DFT (r2SCAN) predicts that Li2 Se3 Si1 in No. 36 has an electron band mass of 0.58 m_e.

HSE06+D3 predicts that C1 F1 N1 in No. 59 (under 1.5 GPa pressure) has an electron band mass of 0.67 m_e.

DFT (r2SCAN) predicts that C4H4N8O2 in No. 14 (+1.2% [001] uniaxial strain) (remark: doubtful) has an electron band mass of 5.79 m_e.

DFT (r2SCAN) predicts that AlGaO3 in C2/c (+1.6% biaxial strain in the (001) plane, other dimensions held) has an electron band mass of 0.34 m_e.

hybrid DFT (HSE06) predicts that BeCdHgSe3 in P3m1 (-1% biaxial strain in the (0001) plane) has an electron band mass of 0.11 m_e.

TASK predicts that CH3GeNO in No. 62 (under 6 GPa pressure) has an electron band mass of 1.00 m_e.

DFT (r2SCAN) gives F6 Ni1 Pb2 in No. 164 an electron band mass of 1.55 m_e.

AK13 gives O8 Sr1 Ti1 V2 in No. 12 (remark: doubtful) an electron band mass of 1.35 m_e.

HSEsol gives C28H12F4N4O2S2 in P-1 (at 4 GPa) (remark: doubtful) an electron band mass of 1.28 m_e.

hybrid DFT (HSE06) predicts that ordered HgIn0.5Al0.5Cl2 in No. 8 has an electron band mass of 0.61 m_e.

r2SCAN+D3(BJ) gives Cu1 F1 Sr1 Te1 in No. 129 an electron band mass of 0.33 m_e.

HSE06+D3(BJ) gives P4 S9 in No. 14 (+2% [100] uniaxial strain) (remark: doubtful) an electron band mass of 1.54 m_e.

DFT (LDA) predicts that C6H2B2Cl2O4 in P-1 (at 2 GPa) has an electron band mass of 1.57 m_e.

DFT (r2SCAN) gives Be1 Cd3 S4 in No. 121 (+2% [110] uniaxial strain, lateral dimensions fixed) an electron band mass of 0.20 m_e.

DFT (r2SCAN) predicts that Cd3 S1 Se5 Sn3 in No. 156 (in the unit cell of Pb3Cd3SSe5) has an electron band mass of 0.25 m_e.

DFT-PBEsol predicts that AgCdCO3H in No. 187 has an electron band mass of 0.36 m_e.